Simulation summary

According to SCAN, La₂YCd₃ intermetallic (space group No. 164) (remark: doubtful: it includes the strain energy of another functional's geometry) has an energy of mixing from LaCd and YCd in the Pm-3m structure of 18 meV/atom.